Relaxed structures from a DFT study of an adlayer of Cp on Al/Cu-terminated θ-CuAl2(101)

They can include metastable forms and reference structures, such as a clean host or a free molecule. Learned potentials proposed many of the starting structures, and made any amorphous part.

A slab (Al64C35Cu32H35), relaxed in rev-vdW-DF2 with the first 40 atoms held:
166
Lattice="14.366 0 0 -5.9777 13.0633 0 0 0 25" pbc="T T F"
Al 4.841 0.175 6
Al 9.481 1.808 6
Al -0.245 3.441 6
Al 4.395 5.074 6
Al 9.035 6.707 6
Al -0.691 8.339 6
Al 3.949 9.972 6
Al 8.589 11.605 6
Cu 0.677 1.055 6.348
Cu 5.317 2.688 6.348
Cu 9.958 4.321 6.348
Cu 0.232 5.954 6.348
Cu 4.872 7.587 6.348
Cu 9.512 9.22 6.348
Cu -0.214 10.852 6.348
Cu 4.426 12.485 6.348
Al 12.49 0.901 6.696
Al 2.764 2.534 6.696
Al 7.404 4.167 6.696
Al -2.322 5.8 6.696
Al 2.318 7.433 6.696
Al 6.958 9.066 6.696
Al -2.768 10.699 6.696
Al 1.872 12.332 6.696
Al 7.045 1.556 7.896
Al 11.685 3.189 7.896
Al 1.959 4.822 7.896
Al 6.599 6.455 7.896
Al -3.127 8.088 7.896
Al 1.513 9.721 7.896
Al 6.153 11.353 7.896
Al -3.573 12.986 7.896
Cu 4.492 1.402 8.244
Cu 9.132 3.035 8.244
Cu -0.594 4.668 8.244
Cu 4.046 6.301 8.244
Cu 8.686 7.934 8.244
Cu -1.04 9.567 8.244
Cu 3.6 11.2 8.244
Cu 8.24 12.833 8.244
Al 9.963 0.645 8.57
Al 0.298 2.296 8.579
Al 4.936 3.923 8.576
Al 9.575 5.56 8.605
Al -0.108 7.19 8.62
Al 4.486 8.802 8.607
Al 9.125 10.459 8.581
Al -0.58 12.055 8.577
Al 12.45 0.867 9.636
Al 7.398 4.182 9.723
Al -2.313 5.769 9.693
Al 6.947 9.07 9.652
Al -2.796 10.671 9.69
Al 2.743 2.467 9.768
Al 2.332 7.41 9.794
Al 1.792 12.299 9.757
Cu 3.638 0.082 10.082
Cu 8.246 1.75 10.182
Cu -1.49 3.382 10.199
Cu 3.135 5.01 10.187
Cu 7.782 6.702 10.185
Cu -1.916 8.315 10.16
Cu 2.765 9.889 10.182
Cu 7.401 11.604 10.192
Al 4.929 11.316 10.444
Al -4.865 12.957 10.438
Al 5.707 1.451 10.507
Al 10.331 3.128 10.513
Al 0.611 4.683 10.518
Al 9.906 8.103 10.478
Al 0.217 9.728 10.493
Al 5.211 6.524 10.553
Al 4.922 3.86 11.403
Al 10.059 0.556 11.506
Al 9.526 5.489 11.503
Al -0.249 7.102 11.532
Al 0.233 2.136 11.605
Al 9.143 10.39 11.57
Al -0.672 11.957 11.615
Al 4.556 8.82 11.697
Cu 12.074 1.875 11.914
Cu -2.779 6.883 11.891
Cu 6.629 10.167 11.934
Cu -3.177 11.766 11.941
Cu 6.909 5.334 12.006
Cu 1.873 8.535 12.035
Cu 7.395 0.309 12.055
Cu 2.364 3.479 12.074
Al 7.326 2.915 12.212
Al 2.709 11.27 12.169
Al 2.781 1.096 12.294
Al 11.943 4.524 12.345
Al 2.112 6.058 12.259
Al 7.308 7.917 12.388
Al -2.543 9.502 12.402
Al 6.983 12.792 12.549
H 4.089 3.892 13.895
H 7.678 5.162 13.971
H -5.127 12.294 14.039
H 9.126 7.357 14.111
H 8.923 0.781 14.155
C 7.895 1.141 14.174
C 3.082 4.177 14.191
C 2.202 8.767 14.229
C 1.767 10.105 14.219
H 0.728 10.423 14.22
C 7.569 2.557 14.294
H -1.248 3.478 14.323
C 2.614 5.568 14.256
C 7.259 6.122 14.292
C 8.058 7.346 14.347
H -3.146 7.777 14.312
C 3.637 8.775 14.326
C 2.931 10.957 14.28
C 12.242 4.137 14.364
H 3.372 6.349 14.36
H 1.554 7.922 14.431
H 4.297 7.917 14.425
C -2.87 8.831 14.39
C 4.071 10.094 14.377
H 7.04 10.786 14.44
C 8.277 12.663 14.398
C 6.731 0.41 14.498
H 10.578 2.609 14.478
H 5.1 10.413 14.467
H 8.333 3.293 14.552
H -0.631 8.645 14.592
C 7.078 11.867 14.575
H 2.914 11.982 14.644
H 0.674 12.396 14.584
C 10.93 3.604 14.745
C -1.521 9.26 14.718
C 5.7 1.327 14.85
C 6.212 2.613 14.773
H 9.535 9.871 14.758
C -3.749 9.875 14.854
C -0.36 0.855 14.997
H 0.329 1.694 14.997
C 2.23 3.399 14.976
H 5.687 3.528 15.028
C -2.04 5.444 15.011
H -1.181 6.106 14.957
H 4.685 1.048 15.128
H 2.335 2.327 15.137
C 1.474 5.541 15.151
C 6.181 6.277 15.181
C 7.444 8.174 15.339
C -1.607 10.517 15.318
C 6.14 12.671 15.29
H 5.392 5.552 15.368
C -2.974 10.895 15.395
C 12.71 0.85 15.547
C 1.233 4.237 15.546
C 10.28 4.552 15.51
H 0.893 6.404 15.47
H 5.139 12.367 15.588
C 11.143 5.684 15.676
H 7.804 9.145 15.67
H -0.774 11.111 15.691
C 6.304 7.53 15.821
H -3.351 11.836 15.793
H 9.287 4.467 15.951
H 12.231 1.687 16.051
H 0.414 3.911 16.186
H 10.893 6.582 16.24
H 5.613 7.932 16.56

A slab (Al64C35Cu32H35), relaxed in rev-vdW-DF2 with the first 40 atoms held:
166
Lattice="14.366 0 0 -5.9777 13.0633 0 0 0 25" pbc="T T F"
Al 4.841 0.175 6
Al 9.481 1.808 6
Al -0.245 3.441 6
Al 4.395 5.074 6
Al 9.035 6.707 6
Al -0.691 8.339 6
Al 3.949 9.972 6
Al 8.589 11.605 6
Cu 0.677 1.055 6.348
Cu 5.317 2.688 6.348
Cu 9.958 4.321 6.348
Cu 0.232 5.954 6.348
Cu 4.872 7.587 6.348
Cu 9.512 9.22 6.348
Cu -0.214 10.852 6.348
Cu 4.426 12.485 6.348
Al 12.49 0.901 6.696
Al 2.764 2.534 6.696
Al 7.404 4.167 6.696
Al -2.322 5.8 6.696
Al 2.318 7.433 6.696
Al 6.958 9.066 6.696
Al -2.768 10.699 6.696
Al 1.872 12.332 6.696
Al 7.045 1.556 7.896
Al 11.685 3.189 7.896
Al 1.959 4.822 7.896
Al 6.599 6.455 7.896
Al -3.127 8.088 7.896
Al 1.513 9.721 7.896
Al 6.153 11.353 7.896
Al -3.573 12.986 7.896
Cu 4.492 1.402 8.244
Cu 9.132 3.035 8.244
Cu -0.594 4.668 8.244
Cu 4.046 6.301 8.244
Cu 8.686 7.934 8.244
Cu -1.04 9.567 8.244
Cu 3.6 11.2 8.244
Cu 8.24 12.833 8.244
Al 10.003 0.66 8.584
Al 0.29 2.296 8.569
Al 4.916 3.923 8.57
Al 9.562 5.557 8.595
Al -0.117 7.182 8.61
Al 4.451 8.807 8.614
Al 9.157 10.452 8.636
Al -0.568 12.068 8.568
Al 6.93 9.068 9.646
Al 12.483 0.877 9.66
Al 2.732 2.486 9.745
Al 7.384 4.189 9.671
Al -2.329 5.776 9.692
Al 1.87 12.336 9.741
Al 2.323 7.394 9.797
Al -2.736 10.651 9.808
Cu 3.629 0.088 10.127
Cu 8.245 1.77 10.178
Cu -1.489 3.412 10.187
Cu 3.143 5.003 10.174
Cu 7.789 6.711 10.174
Cu -1.918 8.289 10.163
Cu 2.732 9.906 10.231
Cu 7.374 11.588 10.198
Al -4.895 12.932 10.44
Al 5.717 1.524 10.507
Al 10.323 3.183 10.496
Al 0.623 4.711 10.501
Al 5.216 6.539 10.514
Al 9.88 8.085 10.46
Al 0.186 9.643 10.485
Al 4.834 11.329 10.5
Al 4.955 3.894 11.39
Al -0.565 12.023 11.429
Al 10.003 0.574 11.521
Al 9.514 5.482 11.549
Al 0.193 2.137 11.558
Al -0.268 7.049 11.566
Al 9.079 10.383 11.623
Al 4.491 8.804 11.685
Cu 12.022 1.96 11.889
Cu 6.91 5.346 11.943
Cu -2.816 6.881 11.907
Cu 6.543 10.15 11.92
Cu -3.18 11.767 12.037
Cu 7.425 0.386 12.088
Cu 2.318 3.513 12.068
Cu 1.857 8.452 12.064
Al 2.661 1.137 12.223
Al 7.434 2.991 12.213
Al 2.192 6.037 12.284
Al 1.907 11.058 12.259
Al 12.019 4.568 12.406
Al 7.227 7.908 12.382
Al -2.882 9.339 12.393
Al 6.567 12.748 12.446
H 4.027 3.45 13.815
H -5.461 12.399 13.846
H 3.924 6.013 14.015
H 9.144 7.329 13.975
H -1.056 11.615 13.982
C 3.117 3.963 14.13
H 7.455 5.267 14.113
H 8.996 0.859 14.214
C 3.01 5.428 14.189
C 7.994 1.286 14.25
C 7.756 2.724 14.294
H -0.839 3.553 14.255
C 8.094 7.425 14.277
C 1.821 8.907 14.262
C 1.541 10.314 14.331
H 6.743 10.866 14.335
C -1.955 11.108 14.322
C 7.977 12.743 14.301
H 10.918 2.856 14.436
C -1.666 4.251 14.39
C 7.209 6.279 14.437
H 1.06 8.146 14.415
C 3.227 8.752 14.419
H -1.348 8.94 14.431
C -2.164 9.667 14.38
H 8.568 3.43 14.484
H 3.774 7.821 14.507
C 3.811 10.024 14.549
C 2.793 10.991 14.515
C 6.768 11.952 14.454
C 11.315 3.853 14.623
H 0.552 10.708 14.552
C 6.802 0.649 14.65
H 4.873 10.211 14.661
H 2.915 12.051 14.704
C 6.411 2.891 14.792
H 0.692 12.649 14.809
C -1.528 5.569 14.94
H -0.605 6.144 14.946
C -3.055 11.735 14.914
C 13.754 0.886 14.988
C 5.834 1.641 14.961
H 0.097 1.709 15.035
H 5.929 3.847 14.98
H -3.186 12.81 15.025
C 2.238 3.437 15.088
C -3.419 9.49 15.086
C 7.588 8.442 15.152
H 4.813 1.444 15.284
H 2.104 2.376 15.297
C 10.667 4.921 15.255
C 2.081 5.705 15.256
C 6.19 6.641 15.326
H -3.872 8.534 15.328
H 8.035 9.423 15.288
C 5.874 12.719 15.273
C -3.949 10.736 15.384
C 11.607 5.962 15.459
C 12.474 0.861 15.592
H 9.622 4.957 15.559
H 1.792 6.691 15.609
H 4.892 12.397 15.612
H 5.376 6.002 15.665
C 1.594 4.501 15.756
C 6.427 7.969 15.763
H -4.893 10.933 15.888
H -2.961 6.905 15.959
H 12.042 1.663 16.187
H 0.83 4.399 16.526
H 5.8 8.527 16.456

A slab (Al64C40Cu32H40), relaxed in rev-vdW-DF2 with the first 40 atoms held:
176
Lattice="14.366 0 0 -5.9777 13.0633 0 0 0 25" pbc="T T F"
Al 4.841 0.175 6
Al 9.481 1.808 6
Al -0.245 3.441 6
Al 4.395 5.074 6
Al 9.035 6.707 6
Al -0.691 8.339 6
Al 3.949 9.972 6
Al 8.589 11.605 6
Cu 0.677 1.055 6.348
Cu 5.317 2.688 6.348
Cu 9.958 4.321 6.348
Cu 0.232 5.954 6.348
Cu 4.872 7.587 6.348
Cu 9.512 9.22 6.348
Cu -0.214 10.852 6.348
Cu 4.426 12.485 6.348
Al 12.49 0.901 6.696
Al 2.764 2.534 6.696
Al 7.404 4.167 6.696
Al -2.322 5.8 6.696
Al 2.318 7.433 6.696
Al 6.958 9.066 6.696
Al -2.768 10.699 6.696
Al 1.872 12.332 6.696
Al 7.045 1.556 7.896
Al 11.685 3.189 7.896
Al 1.959 4.822 7.896
Al 6.599 6.455 7.896
Al -3.127 8.088 7.896
Al 1.513 9.721 7.896
Al 6.153 11.353 7.896
Al -3.573 12.986 7.896
Cu 4.492 1.402 8.244
Cu 9.132 3.035 8.244
Cu -0.594 4.668 8.244
Cu 4.046 6.301 8.244
Cu 8.686 7.934 8.244
Cu -1.04 9.567 8.244
Cu 3.6 11.2 8.244
Cu 8.24 12.833 8.244
Al 10.069 0.664 8.6
Al 0.261 2.287 8.606
Al 4.964 3.926 8.614
Al 9.541 5.546 8.58
Al -0.149 7.192 8.599
Al 4.474 8.818 8.606
Al 9.105 10.458 8.581
Al -0.654 12.086 8.591
Al 2.741 2.526 9.645
Al -2.354 5.781 9.592
Al 1.842 12.299 9.594
Al 2.313 7.425 9.695
Al 6.949 9.044 9.673
Al -2.83 10.706 9.675
Al 12.507 0.882 9.812
Al 7.417 4.138 9.785
Cu -1.934 8.34 10.143
Cu 3.552 0.156 10.189
Cu 8.232 1.753 10.161
Cu -1.485 3.387 10.229
Cu 3.159 5.077 10.18
Cu 7.813 6.638 10.197
Cu 2.695 9.949 10.198
Cu 7.348 11.563 10.183
Al 5.663 1.489 10.451
Al 10.303 3.195 10.525
Al 0.619 4.8 10.483
Al 5.26 6.441 10.485
Al 9.898 8.089 10.48
Al 0.161 9.734 10.458
Al 4.804 11.257 10.458
Al -4.978 13.051 10.557
Al 9.888 0.527 11.512
Al 4.845 3.826 11.528
Al -0.214 7.113 11.511
Al 9.123 10.38 11.495
Al 9.551 5.526 11.634
Al 4.39 8.709 11.643
Al -0.728 11.973 11.599
Al 0.251 2.299 11.712
Cu 7.345 0.229 11.815
Cu -2.747 6.865 11.809
Cu 2.335 3.617 11.881
Cu 1.825 8.513 11.925
Cu 6.507 10.078 11.947
Cu 6.96 5.207 12.033
Cu -3.284 11.817 11.982
Cu 11.979 1.967 12.055
Al 12.171 4.604 12.243
Al 7.022 7.785 12.246
Al 7.251 2.785 12.289
Al -2.369 9.585 12.299
Al 6.273 12.571 12.284
Al 2.903 1.349 12.384
Al 2.265 6.195 12.405
Al 1.881 11.072 12.423
H 4.737 6.091 13.733
H -3.307 8.026 13.736
H 6.999 0.988 13.928
H 4.749 0.883 14.083
H 9.603 1.414 14.132
H 1.243 9.001 14.082
H 8.435 10.607 14.14
C 7.414 1.988 14.2
C 12.267 2.34 14.237
C -0.669 2.421 14.241
C 8.467 5.264 14.231
C 7.122 5.713 14.172
H -0.69 7.427 14.236
C -2.564 8.729 14.178
C 1.324 10.088 14.205
H -2.816 11.806 14.206
C 3.681 0.947 14.323
H 0.028 1.587 14.317
C 11.768 3.672 14.341
C -0.299 3.769 14.331
H 0.718 4.136 14.344
H 8.763 4.219 14.277
H 2.678 4.48 14.324
C 3.864 6.369 14.316
C 7.154 7.159 14.317
C 6.79 12.16 14.262
H 7.487 13.012 14.302
C -1.474 4.56 14.389
H 6.271 5.093 14.442
C 2.65 5.571 14.405
C 9.313 6.379 14.441
H 11.688 1.466 14.506
H 10.732 3.929 14.537
C 8.522 7.531 14.503
C 7.459 10.874 14.544
C -3.111 12.811 14.514
H -1.529 5.622 14.624
H 10.389 6.339 14.592
H 3.555 10.338 14.557
H -0.82 10.674 14.559
C 8.8 1.891 14.692
H 6.307 7.746 14.671
H 8.885 8.539 14.675
C 2.55 10.741 14.66
C 0.235 10.899 14.685
C -1.389 8.066 14.776
C 3.684 7.512 15.086
C 3.127 1.937 15.214
H 4.384 8.341 15.187
H -4.04 10.123 15.22
C 5.666 12.198 15.205
C 6.68 2.629 15.307
H 5.612 2.828 15.309
C 1.773 6.278 15.317
C -3.132 9.526 15.282
H 4.931 12.995 15.293
C 1.839 0.055 15.405
H 3.512 2.944 15.361
C 2.177 11.871 15.394
C 0.762 11.962 15.413
C 6.777 10.232 15.554
H 0.797 5.934 15.652
C 2.406 7.444 15.711
H -4.921 12.439 15.74
C 2.013 1.397 15.842
C 8.873 2.445 15.943
C 5.658 11.041 15.943
H 2.85 12.585 15.858
H 0.185 12.745 15.905
H 7.058 9.293 16.026
C -1.266 8.47 16.078
C 7.555 2.903 16.322
H 1.99 8.208 16.366
C -2.347 9.373 16.392
H 1.365 1.922 16.543
H 9.769 2.534 16.558
H 4.924 10.777 16.704
H -0.465 8.191 16.763
H 7.31 3.397 17.262
H -2.501 9.862 17.353

A slab (Al64C40Cu32H40), relaxed in rev-vdW-DF2 with the first 40 atoms held:
176
Lattice="14.366 0 0 -5.9777 13.0633 0 0 0 25" pbc="T T F"
Al 4.841 0.175 6
Al 9.481 1.808 6
Al -0.245 3.441 6
Al 4.395 5.074 6
Al 9.035 6.707 6
Al -0.691 8.339 6
Al 3.949 9.972 6
Al 8.589 11.605 6
Cu 0.677 1.055 6.348
Cu 5.317 2.688 6.348
Cu 9.958 4.321 6.348
Cu 0.232 5.954 6.348
Cu 4.872 7.587 6.348
Cu 9.512 9.22 6.348
Cu -0.214 10.852 6.348
Cu 4.426 12.485 6.348
Al 12.49 0.901 6.696
Al 2.764 2.534 6.696
Al 7.404 4.167 6.696
Al -2.322 5.8 6.696
Al 2.318 7.433 6.696
Al 6.958 9.066 6.696
Al -2.768 10.699 6.696
Al 1.872 12.332 6.696
Al 7.045 1.556 7.896
Al 11.685 3.189 7.896
Al 1.959 4.822 7.896
Al 6.599 6.455 7.896
Al -3.127 8.088 7.896
Al 1.513 9.721 7.896
Al 6.153 11.353 7.896
Al -3.573 12.986 7.896
Cu 4.492 1.402 8.244
Cu 9.132 3.035 8.244
Cu -0.594 4.668 8.244
Cu 4.046 6.301 8.244
Cu 8.686 7.934 8.244
Cu -1.04 9.567 8.244
Cu 3.6 11.2 8.244
Cu 8.24 12.833 8.244
Al 10.07 0.664 8.597
Al 0.261 2.287 8.603
Al 4.964 3.927 8.614
Al 9.54 5.546 8.58
Al -0.149 7.191 8.599
Al 4.476 8.817 8.606
Al 9.108 10.459 8.583
Al -0.654 12.087 8.587
Al 2.741 2.527 9.643
Al -2.353 5.782 9.592
Al 1.842 12.297 9.592
Al 2.313 7.422 9.694
Al 6.952 9.043 9.678
Al -2.827 10.71 9.679
Al 12.508 0.883 9.809
Al 7.417 4.138 9.787
Cu -1.933 8.339 10.143
Cu 3.554 0.158 10.188
Cu 8.234 1.754 10.16
Cu -1.483 3.388 10.227
Cu 3.16 5.075 10.183
Cu 7.814 6.638 10.2
Cu 2.697 9.946 10.198
Cu 7.35 11.561 10.184
Al 5.666 1.49 10.451
Al 10.305 3.195 10.524
Al 0.622 4.798 10.486
Al 5.261 6.438 10.485
Al 9.898 8.089 10.48
Al 0.164 9.726 10.458
Al 4.808 11.249 10.456
Al -4.974 13.052 10.553
Al 9.891 0.525 11.5
Al 4.851 3.824 11.529
Al -0.213 7.11 11.516
Al 9.13 10.385 11.492
Al 9.553 5.525 11.633
Al 4.391 8.707 11.643
Al -0.72 11.97 11.582
Al 0.257 2.295 11.706
Cu 7.35 0.228 11.812
Cu -2.747 6.867 11.81
Cu 2.339 3.613 11.886
Cu 1.827 8.509 11.927
Cu 11.984 1.967 12.049
Cu 6.963 5.204 12.037
Cu 6.513 10.077 11.954
Cu -3.279 11.828 11.992
Al 12.173 4.605 12.24
Al 7.264 2.784 12.293
Al 7.011 7.778 12.251
Al -2.396 9.578 12.295
Al 6.268 12.571 12.278
Al 2.914 1.347 12.386
Al 2.274 6.194 12.412
Al 1.886 11.071 12.42
H 4.731 6.07 13.737
H -3.335 8.041 13.754
H 7.025 0.99 13.931
H 4.825 0.896 14.043
H 9.634 1.393 14.066
H 1.232 9.001 14.074
H 8.416 10.6 14.131
C 7.454 1.984 14.205
C 12.262 2.348 14.23
C -0.675 2.419 14.237
C 8.462 5.258 14.248
C 7.116 5.702 14.182
C -2.59 8.746 14.185
C 1.318 10.087 14.198
H -2.771 11.839 14.168
C 3.767 0.966 14.314
H 0.017 1.581 14.309
C 11.772 3.683 14.334
C -0.295 3.764 14.329
H 0.725 4.124 14.342
H 8.763 4.215 14.293
H 2.67 4.465 14.331
C 3.857 6.354 14.316
C 7.142 7.149 14.322
H -0.72 7.44 14.259
C 6.778 12.159 14.259
H 7.474 13.012 14.293
C -1.464 4.563 14.387
H 6.267 5.079 14.45
C 2.644 5.556 14.414
C -3.066 12.854 14.447
H 11.677 1.477 14.498
H 10.737 3.948 14.528
C 9.303 6.377 14.454
C 8.508 7.527 14.512
H -0.824 10.685 14.54
C 7.442 10.87 14.536
H -1.513 5.626 14.619
H 10.38 6.342 14.606
H 3.55 10.325 14.56
C 8.852 1.868 14.656
H 6.293 7.732 14.675
H 8.868 8.536 14.682
C 2.546 10.733 14.66
C 0.232 10.903 14.674
C -1.416 8.088 14.791
C 3.676 7.504 15.078
C 3.218 1.955 15.197
H 4.376 8.334 15.172
H -4.056 10.166 15.206
C 5.657 12.201 15.204
C 1.867 0.114 15.323
C 6.757 2.61 15.344
C 1.767 6.269 15.319
C -3.151 9.566 15.275
H 4.926 13 15.296
H 5.691 2.815 15.382
H 3.621 2.951 15.365
C 2.175 11.863 15.395
C 0.761 11.962 15.407
C 6.761 10.229 15.547
H -4.916 12.508 15.626
H 0.791 5.928 15.657
C 2.4 7.44 15.704
C 2.067 1.437 15.787
C 8.964 2.399 15.914
C 5.647 11.042 15.941
H 2.851 12.573 15.862
H 0.187 12.748 15.897
H 7.04 9.288 16.017
C -1.287 8.514 16.085
C 7.662 2.858 16.339
H 1.984 8.209 16.353
C -2.363 9.428 16.386
H 1.417 1.97 16.48
H 9.878 2.468 16.506
H 4.916 10.781 16.706
H -0.485 8.245 16.772
H 7.447 3.335 17.295
H -2.51 9.935 17.339

A slab (Al64C40Cu32H40), relaxed in rev-vdW-DF2 with the first 40 atoms held:
176
Lattice="14.366 0 0 -5.9777 13.0633 0 0 0 25" pbc="T T F"
Al 4.841 0.175 6
Al 9.481 1.808 6
Al -0.245 3.441 6
Al 4.395 5.074 6
Al 9.035 6.707 6
Al -0.691 8.339 6
Al 3.949 9.972 6
Al 8.589 11.605 6
Cu 0.677 1.055 6.348
Cu 5.317 2.688 6.348
Cu 9.958 4.321 6.348
Cu 0.232 5.954 6.348
Cu 4.872 7.587 6.348
Cu 9.512 9.22 6.348
Cu -0.214 10.852 6.348
Cu 4.426 12.485 6.348
Al 12.49 0.901 6.696
Al 2.764 2.534 6.696
Al 7.404 4.167 6.696
Al -2.322 5.8 6.696
Al 2.318 7.433 6.696
Al 6.958 9.066 6.696
Al -2.768 10.699 6.696
Al 1.872 12.332 6.696
Al 7.045 1.556 7.896
Al 11.685 3.189 7.896
Al 1.959 4.822 7.896
Al 6.599 6.455 7.896
Al -3.127 8.088 7.896
Al 1.513 9.721 7.896
Al 6.153 11.353 7.896
Al -3.573 12.986 7.896
Cu 4.492 1.402 8.244
Cu 9.132 3.035 8.244
Cu -0.594 4.668 8.244
Cu 4.046 6.301 8.244
Cu 8.686 7.934 8.244
Cu -1.04 9.567 8.244
Cu 3.6 11.2 8.244
Cu 8.24 12.833 8.244
Al 10.064 0.659 8.604
Al 0.258 2.287 8.607
Al 4.957 3.925 8.605
Al 9.545 5.546 8.575
Al -0.142 7.193 8.601
Al 4.507 8.82 8.611
Al 9.108 10.459 8.572
Al -0.662 12.083 8.583
Al 2.737 2.522 9.645
Al -2.354 5.788 9.597
Al 1.834 12.293 9.589
Al 2.319 7.43 9.697
Al 6.972 9.058 9.739
Al -2.83 10.711 9.687
Al 12.506 0.883 9.797
Al 7.414 4.126 9.771
Cu -1.933 8.336 10.133
Cu 3.56 0.149 10.187
Cu 8.238 1.744 10.163
Cu -1.493 3.4 10.225
Cu 3.146 5.074 10.178
Cu 7.809 6.634 10.182
Cu 2.709 9.947 10.19
Cu 7.354 11.555 10.196
Al 5.672 1.469 10.445
Al 10.303 3.189 10.52
Al 0.609 4.806 10.486
Al 5.257 6.399 10.463
Al 9.896 8.076 10.479
Al 0.182 9.719 10.458
Al 4.824 11.26 10.474
Al -4.955 13.043 10.54
Al 9.195 10.399 11.43
Al 9.898 0.525 11.533
Al 4.828 3.802 11.512
Al -0.222 7.119 11.522
Al 9.545 5.526 11.608
Al 4.389 8.691 11.595
Al -0.69 11.964 11.577
Al 0.249 2.282 11.675
Cu 7.362 0.216 11.818
Cu -2.749 6.872 11.816
Cu 2.318 3.615 11.883
Cu 1.831 8.517 11.936
Cu 11.994 1.979 12.045
Cu 6.959 5.179 12.003
Cu 6.493 10.092 12.043
Cu -3.256 11.841 12.033
Al 6.912 7.729 12.22
Al 7.224 2.767 12.286
Al 12.121 4.6 12.258
Al -2.287 9.602 12.275
Al 6.333 12.621 12.276
Al 2.894 1.349 12.368
Al 2.234 6.19 12.4
Al 2.049 11.098 12.42
H 4.69 6.013 13.745
H -3.203 7.957 13.699
H 8.092 10.111 13.81
H 6.86 1.013 13.934
H 8.082 12.655 13.916
H 4.744 0.966 14.085
C 7.102 5.677 14.123
C -2.515 8.719 14.136
H 1.479 8.98 14.096
H 9.452 1.321 14.173
C 7.3 1.996 14.215
C 12.051 2.501 14.224
C 8.456 5.265 14.222
C 1.619 10.063 14.211
H -2.59 11.746 14.205
C 7.15 12.124 14.169
C 3.674 0.926 14.313
C -0.897 2.377 14.313
C 11.739 3.894 14.335
H 8.778 4.226 14.256
H 2.609 4.407 14.252
C 3.819 6.277 14.336
C 7.087 7.122 14.294
H -0.566 7.539 14.286
C 7.262 10.658 14.258
H -0.33 1.455 14.385
H 11.321 1.719 14.394
C -0.343 3.66 14.446
H 6.264 5.033 14.378
C 2.59 5.494 14.377
H 3.886 10.219 14.378
C -3.016 12.721 14.449
H 0.716 3.87 14.522
C -1.39 4.605 14.468
C 9.259 6.4 14.491
H 10.75 4.282 14.553
C 8.435 7.524 14.557
H 6.204 7.652 14.645
C 2.907 10.666 14.552
C 8.679 1.864 14.712
H -1.308 5.673 14.66
H 10.331 6.397 14.672
H -0.461 10.75 14.717
C -1.312 8.159 14.782
H 8.771 8.527 14.794
C 0.61 10.926 14.772
H -4.096 10.06 15.075
C 3.009 1.848 15.191
C 3.649 7.383 15.159
C -3.158 9.52 15.193
C 6.583 2.679 15.308
H 5.521 2.915 15.304
C 1.717 6.17 15.316
H 4.351 8.201 15.305
C 2.644 11.822 15.296
C 6.359 12.512 15.32
C -4.095 12.926 15.317
H 3.306 2.88 15.369
C 6.54 10.24 15.377
C 1.242 11.974 15.436
H 12.097 0.463 15.619
H 0.738 5.825 15.635
H -4.812 12.171 15.635
H 3.395 12.504 15.682
C 1.916 1.206 15.769
C 2.364 7.307 15.769
H 6.474 9.227 15.765
C 8.771 2.445 15.949
C 5.971 11.375 16.005
H 0.745 12.794 15.954
C -1.242 8.625 16.067
C 7.468 2.949 16.317
C -2.385 9.469 16.322
H 1.204 1.662 16.455
H 1.956 8.046 16.457
H 9.669 2.52 16.563
H -0.44 8.428 16.777
H 5.341 11.351 16.893
H 7.237 3.473 17.244
H -2.585 9.991 17.257
